DFT results

## zirconium trialuminide in I4/mmm, tetragonal, Al_Zr-V_Zr pair, D0_23 structure
RPBE results
remark: the same calculation in r2SCAN missed its lab check on diffusion in compounds
effective formation energy (stoichiometric crystal at 300 °C): 3.18 eV

## dissociation of gaseous Co(SiCl3)(CO)3⁻ into Co(CO)3 and SiCl3⁻
ωB97M-V//ωB97X-D3(BJ) results
remark: not checked against measurements; the double hybrid and the other functionals disagree
dissociation energy at 0 K: 2.03 eV